DFT results

r2SCAN+rVV10 gives the reaction Al(CH3)3(g) → Al(CH3)2* + CH3* (dissociative adsorption) at the two atoms of one dimer (bare As and bare As) on c(4×4)β reconstruction of clean GaAs(001) (for the centre dimer of a block in a cell of 1.28 nm²) a TS distance between the Al and As atoms that become bonded of 4.08 Å, a TS distance between the C and As atoms that become bonded of 2.13 Å, a d(Al–C) at the TS (bond cleaved) of 2.45 Å and a lower limit of the transition-state imaginary frequency of 88 cm⁻¹.